Calculations on the O-loss channel forming HfBr⁻ in DEA to gaseous HfOBr with r2SCAN-D4//ωB97X-D3(BJ) (remark: not checked against measurements) yield a thermochemical threshold energy at 0 K of 7.15 eV.
Calculations on the decomposition of adsorbed cyclo[CH(SiI)CHCHCHCH] to adsorbed cyclo[CH(Si)CHCHCHCH] and adsorbed I on Si-terminated tetragonal MoSi2(112) with r2SCAN+rVV10//rev-vdW-DF2 (remark: not checked against measurements) yield a reaction energy (each species adsorbed separately) of -0.01 eV.
Calculations on a C(Al) center in AlSb (defects of charge +1, ignoring scattering from mobile carriers) with r2SCAN + T-matrix and Boltzmann transport (remark: this method missed its lab check on dopants that give free carriers; the defect's scattering is probably a little low) yield a lattice thermal conductivity at 300 K (1e17 defects/cm³) of 62.7 W/(m K), a lattice thermal conductivity at 300 K (1e18 defects/cm³) of 61.5 W/(m K), a lattice thermal conductivity at 300 K (1e19 defects/cm³) of 52.9 W/(m K), a lattice thermal conductivity at 300 K (1e20 defects/cm³) of 31.5 W/(m K) and a lattice thermal conductivity at 300 K (1e21 defects/cm³) of 14.6 W/(m K).
Calculations on one CO molecule in organosilicate glass (SiCOH) with two methyl groups to three Si (modelled as Si27C18O45H54) (at one cell's lowest site, centred 2.77 Å from the nearest atom of the undisturbed glass, closest contact C to H 2.60 Å, at rest) with r2SCAN+rVV10 (remark: the glass is a bond-switching model) yield a Bader charge of the molecule of -0.01 e, a bond length in the molecule of 1.136 Å, a largest displacement of an atom of the glass of 0.30 Å and a strain energy of the glass of 0.02 eV.
Calculations on the gas-phase reaction Ni(dmap)2 + HF → NiF(dmap) + Hdmap (dmap: 1-dimethylamino-2-propoxo) with ωB97M(2)//PBE0-D3(BJ) (remark: not checked against measurements; the saddle lies below the separated products; far from the other functionals; a ground state's spin is unsure; the reactants first form a complex; the products need a change of spin; the barrier from the reactants' complex may be much higher) yield an activation enthalpy at 298 K (one step, from separated reactants) of 7.9 kJ/mol.
With r2SCAN on HSE06 geometries, we obtain for a Co(Ga) center in GaN (-1 charge state, S = 3/2, near-C3v symmetry) a net spin on all the Co atoms of 2.56 electrons, a net spin on all the Ga atoms of 0.06 electrons and a net spin on all the N atoms of 0.38 electrons.
Calculations on a Si atom (bonded to 2 O at 1.62 to 1.64 Å and 2 N at 1.72 to 1.74 Å; 1.2 Å into the amorphous SiO2 from the interface) in a stack of nitrided SiO2 on Si(001) with HSE06 ΔSCF (remark: atoms' shifts narrowly missed their lab check; one small model of the interface; the frozen core made Si's shifts 12% too large in test molecules; includes this model's interface dipole) yield a core-level Si 2p binding-energy shift (relative to the mean line inside the Si) of 3.23 eV.
Calculations on a Ga atom (bonded to 5 O; 2.54 Å from the defect) at interstitial H (charge -1; as a hydroxyl; nearest metals Ga at 2.5 Å, In at 2.6 Å, Zn at 2.8 Å, Zn at 2.9 Å and In at 3.1 Å) in InGaZnO4 (amorphous) with LAK on r2SCAN geometries (remark: such values missed their lab check; a learned potential made the glass; it may ionize in a larger cell; metals trap two of the electrons, and in HSE06 such forms are almost never as stable as charge +1) yield a quadrupole coupling C_Q of ⁷¹Ga of -18.8 MHz.
Calculations on a Zn atom (bonded to 4 O; 2.43 Å from the defect) at an O vacancy (charge +2; the missing O was bonded to 1 In and 3 Zn; nearest metals Zn at 2.4 Å, Zn at 2.4 Å, Zn at 2.4 Å, In at 2.6 Å and Zn at 3.1 Å) in In-Ga-Zn oxide (amorphous, 1:1:4 metal atomic ratio) with LAK on r2SCAN geometries (remark: such values missed their lab check; a learned potential made the glass; includes a lasting rearrangement of the glass) yield a quadrupole coupling C_Q of ⁶⁷Zn of 18.4 MHz.
With r2SCAN, we obtain for an extra Mo atom in amorphous Si2N2O (charge 0, mean over cells' lowest sites) (remark: a learned potential made the glass; the guest binds to a flaw of the glass in some cells) a net spin moment of 2.7 μB.
With HSE06, we obtain for a W(Al) center in ordered Ga0.125Al0.875N (#8) (ordered alloy, Wyckoff 4b, NN: 4 N, d_avg = 1.89 Å, Δμi = 0 vs. pure elements) (remark: a hybrid suits this metal reservoir poorly; not checked against measurements) a formation energy with Fermi level in mid gap of 5.21 eV, a most stable charge with Fermi level in mid gap of 1 e, a formation energy with Fermi level at valence band top (charge +3) of -1.20 eV, a formation energy with Fermi level at valence band top (charge +2) of 0.36 eV, a formation energy with Fermi level at valence band top (charge +1) of 2.59 eV and a formation energy with Fermi level at valence band top (charge 0) of 6.52 eV.
With a collision-limit estimate on PBE0-D3(BJ), we obtain for the gas-phase reaction [GaEtCl2]2 → 2 GaEtCl2 (remark: not checked against measurements) a log10 of an upper bound on the high-pressure rate constant in s⁻¹ (200 °C) of 8.0, a log10 of an upper bound on the high-pressure rate constant in s⁻¹ (300 °C) of 10.1 and a log10 of an upper bound on the high-pressure rate constant in s⁻¹ (400 °C) of 11.5.